compound	system	theory	remark	quadrupole coupling C_Q of ¹⁷O [MHz]
reduced-density amorphous InGaZnO4 (ρ = 5.24 g cm⁻³)	O atom (bonded to 1 Ga and 3 Zn at 1.90 to 2.00 Å), pristine, quenched model 4	LAK on r2SCAN geometries	such values missed their lab check; a learned potential made the glass	1.34